{"compound": "Fe8Pt3Ni intermetallic", "space_group": "Pmmm, orthorhombic", "system": "neutral Fe-site vacancy (site 4 of 5), 48 atoms per supercell, pure elements as reference", "method": "SevenNet-l3i5 (machine-learned potential)", "E_form [eV]": -0.1}
{"compound": "HgCd2SSe2", "space_group": "P3m1, trigonal", "system": "(11-20) surface plane, 4.3 Å thick film", "method": "HISS", "remark": "doubtful: it includes the strain energy of another functional's geometry", "surface energy σ [J m-2]": 0.3}
{"compound": "BaGe3Se4", "space_group": "Pm, monoclinic", "method": "GW (G0W0 from r²SCAN)", "calculated band gap [eV]": 0.9}
{"compound": "LaLuO3", "space_group": "P3m1", "system": "(11-20) surface, 7.5 Å film", "method": "DFT-r2SCAN", "E_vac − E_CBM [eV]": 1.0}
{"compound": "K2PdF4", "space_group": "P4/mmm", "system": "neutral Pd vacancy, 28-atom cell", "method": "DFT-r2SCAN", "average nearest-neighbor outward relaxation at the defect site [angstrom]": 0.149, "maximum host-atom displacement [angstrom]": 0.447}
{"compound": "CdSiSb2", "system": "(110) film, about 9 Å thick (on the ordered crystal's own axes), with P for the outermost Sb", "method": "DFT-PBEsol", "average nearest-neighbour interatomic distance [angstrom]": 2.476, "thickness excluding van der Waals radii [angstrom]": 6.997, "shortest interatomic distance between a substituted site and the remainder of the film [angstrom]": 2.161}
{"compound": "titanium silver fluoride (TiAgF6)", "space_group": "P-1, triclinic", "system": "neutral O in an interstitial position, 32 atoms per supercell", "method": "DFT-HSE06", "calculated energy of the lowest unoccupied state relative to the highest occupied state [eV]": 2.286, "total spin moment per cell [μ_B]": 4, "maximum site-projected spin moment [μ_B]": 0.701}
{"compound": "Nb5Ru intermetallic", "space_group": "Cmmm, orthorhombic", "method": "DFT-PBEsol", "electronic density of states near the Fermi level (within about 0.4 eV) [states/eV per atom]": 0.814}
{"compound": "Si5C3", "space_group": "P3m1, trigonal", "system": "neutral Si-site vacancy (site 3 of 5), 32 atoms per supercell", "method": "HSEsol", "electronic density of states near the Fermi level (within about 0.4 eV) [states/eV per atom]": 0.086}
{"compound": "cesium lanthanum lutetium sulfide (Cs2LaLuS4)", "space_group": "P-3m1, trigonal", "system": "Hf replacing La, 1 of 4 replaced", "method": "DFT (LDA)", "remark": "doubtful: it includes the strain energy of another functional's geometry", "substitutional energy [eV]": 1.3}
{"compound": "aluminum gallium sulfide (AlGa2S3)", "space_group": "Cm, monoclinic", "method": "r²SCAN+D3(BJ)", "volume per atom [Å^3/atom]": 22}
{"compound": "CuCoS2", "space_group": "R-3m", "system": "(11-20) surface, 14.9 Å film", "method": "HISS", "E_vac − E_CBM [eV]": 4.7}
{"compound": "tin selenide (SnSe3)", "space_group": "P21/m, monoclinic", "system": "(010) surface plane, 8.2 Å thick film", "method": "DFT-r2SCAN", "E_vac − E_CBM [eV]": 4.8}
{"compound": "La8PdSn2 intermetallic", "space_group": "C2/m, monoclinic", "system": "(001) surface plane, 6.4 Å thick film", "method": "DFT-HSE06", "calculated band gap [eV]": 0.0}
{"compound": "Cd2Al3InO8", "space_group": "R-3m", "method": "DFT-r2SCAN", "volume per atom [Å^3/atom]": 11}
{"compound": "NaVF4", "space_group": "P21/c", "method": "DFT-r2SCAN", "magnetic moment [μ_B/atom]": 0.3}
{"compound": "ordered In0.4Ga0.6As0.2Sb0.8", "space_group": "R3m, rhombohedral", "system": "(11-20) surface plane, 4.4 Å thick film", "method": "DFT-r2SCAN", "surface energy σ [J m-2]": 0.4}
{"compound": "La3Y2Sn3", "space_group": "P63/mcm", "system": "Cd substituting for Sn, 1 in 12", "method": "DFT-HSE06", "remark": "doubtful: it includes the strain energy of another functional's geometry", "substitutional energy [eV]": 1.9}
{"compound": "Nb3MnSe6", "space_group": "P6322", "system": "Sb substituting for Nb (site 2 of 2), 1 in 12", "method": "DFT-PBEsol", "remark": "doubtful: the average over energy may be far from the value at the Fermi level itself, and can even change the other way", "spin polarisation of the electronic states near the Fermi level [%]": 35.37}
{"compound": "Al2NP", "space_group": "Pmc21, orthorhombic", "system": "O replacing N, 1 of 16 replaced", "method": "DFT-HSE06", "calculated largest energy gap near the Fermi level [eV]": 1.230, "calculated energy of the lowest unoccupied state relative to the highest occupied state [eV]": 0.000}
{"compound": "HfZrTiPdNi3As4", "space_group": "P1", "system": "neutral As vacancy (7-fold site), 33-atom cell, from the pure elements", "method": "DFT-HSE06", "remark": "doubtful: it includes the strain energy of another functional's geometry", "E_form [eV]": 4.1}
{"compound": "Ca2Pd3Zn intermetallic", "space_group": "R-3m, rhombohedral", "system": "Sr replacing Ca, 1 of 8 replaced", "method": "r²SCAN+SOC", "electronic density of states near the Fermi level (within about 0.4 eV) [states/eV per atom]": 0.327}
{"compound": "zirconium niobium nitride (ZrNb2N3)", "space_group": "R32, rhombohedral", "system": "neutral C in an interstitial position, 48 atoms per supercell, pure elements as reference", "method": "MACE-MPA-0 (machine-learned potential)", "E_form [eV]": 4.1}
{"compound": "Ti4Al intermetallic", "space_group": "C2/c, monoclinic", "method": "DFT-HSE06", "remark": "doubtful: the average over energy may be far from the value at the Fermi level itself, and can even change the other way", "electronic density of states near the Fermi level (within about 0.4 eV) [states/eV per atom]": 0.781}